crystal  symmetry  case  method  result  expt.
wurtzite AlP  P63mc  -  PBE  calculated smallest direct gap 2.347 eV  AlP (F-43m): smallest direct gap = 3.55 eV (300 K)
Hf1 N4 Ti3 (010)  C2/m  4.6 Å film  LDA  work function 3.66 eV  -